CaCl2-type calcium bromide, under biaxial strain of +2.4% in the (100) plane, other dimensions fixed by MACE-MPA-0 (machine-learned potential) (remark: doubtful) -> total energy per atom referenced to zero strain 6.025 meV per atom, mean biaxial stress (tension positive) 1.103 GPa
cubic CaMoO₃ by DFT-r2SCAN -> ν_VRH 0.345, polycrystalline longitudinal sound velocity 7.744 km/s, transverse acoustic velocity vT in polycrystalline form 3.765 km/s, elastic Debye temperature θD 547.8 K
Sr₂HfPbO₆ (space group Fm3̄m) by DFT-PBE -> formation energy per atom -2.47 eV per atom
Cu2CoAl (space group P-3m1), +1.5% uniaxial strain along [0001] by DFT-PBE -> density of electronic states g(E) within roughly 0.4 eV on either side of the Fermi level 0.685 states/eV per atom, maximum local spin moment 1.723 μ_B, total energy per atom referenced to zero strain 1.814 meV per atom, uniaxial normal stress (compression negative) 3.176 GPa
La₂ScTiO₆ (space group P4/mmm) by SevenNet-0 (machine-learned potential) -> V/N 12.9 Å³ per atom
cubic rubidium zinc fluoride by GW (G0W0@LDA) -> calculated direct band gap 8.814 eV
WRu3O8 (space group P2/m), +4.5% biaxial strain in the (001) plane, other dimensions held by DFT-PBEsol (remark: doubtful: the average over energy may be far from the value at the Fermi level itself, and can even change the other way) -> density of electronic states g(E) within roughly 0.4 eV on either side of the Fermi level 0.693 states/eV per atom
GeS (space group R3m) by DFT (LDA) -> B0 61 GPa [measured: GeS (alpha-SnS type, Pnma): bulk modulus 40.7 GPa]
Pb2SeTe (space group P4mm), +1% uniaxial strain along [001] by MACE-MPA-0 (machine-learned potential) -> V/N 33.6 Å³ per atom
GaB3N3Sb (space group Cm) by PBE+D3(BJ) -> V/N 12.3 Å³ per atom
ZrTaF6 (space group Fm-3m), on the lattice of ZrVF6 by DFT-PBE -> mean bond length between the Ta site and its 6 nearest neighbours 2.026 Å
sodium hydrogen selenate (space group P2₁/c), uniaxial ε_[001] = +2.4%, ε⊥ = 0 by DFT (LDA) -> calculated E_gap 3.53 eV
ordered GaP₀.₇₅Sb₀.₂₅ (space group Amm2), ε_[100] = +0.5%, uniaxial by DFT-PBEsol -> V/N 22.5 Å³ per atom
tungsten disulphide, two-dimensional (2D) nanosheet, ε_biax = +1% in plane by rev-vdW-DF2 -> total energy per atom referenced to zero strain 3.016 meV per atom, mean in-plane 2D stress (positive = tensile) 1.580 N/m
NbW₂Mo (space group P2/m), -1% equibiaxial strain in (001) by DFT-PBEsol -> density of electronic states g(E) within roughly 0.2 eV on either side of the Fermi level 0.418 states/eV per atom, mean magnitude of the group velocity on the Fermi surface 7.797 10⁵ m/s, total energy per atom referenced to zero strain 4.724 meV per atom, mean biaxial stress (tension positive) -4.705 GPa
BiSe₃ (space group R3m) by GFN1-xTB (tight binding) -> V/N 22.4 Å³ per atom
SnSi₂O₆ (space group C2) by DFT (LDA) (remark: doubtful: it includes the strain energy of another functional's geometry) -> formation energy per atom -2.62 eV per atom
In5AlSb6 (space group P-4m2), at 6 GPa by DFT-r2SCAN -> directionally averaged hole effective mass (harmonic mean) 0.122 m₀
alpha-tantalum hemicarbide, -1.2% equibiaxial strain in (0001) by DFT (LDA) -> lowest Γ-point phonon frequency excluding acoustic modes (imaginary reported as negative) 132.1 cm-1
Hf₃ZrTa₂N₆ (space group C2) by PET-OMAD-S (machine-learned potential) -> B0 265 GPa
TaFeP (space group Pnma) by DFT-PBE -> formation energy per atom -0.85 eV per atom
TiW (space group Cmmm), +3.6% shear deformation between [010] and [100] by EAM (force field) -> total energy per atom referenced to zero strain 7.468 meV per atom, shearing stress 3.968 GPa
Na₄MnAuO₅ (space group Cmcm) by PBE+U -> lattice parameter a 9.647 Å, b 5.982 Å, unit-cell edge length c 10.39 Å
Zr₂TaNbN₄ (space group Pmm2) by SevenNet-0 (machine-learned potential) (remark: without LO-TO splitting) -> highest optical phonon frequency at Γ 597 cm-1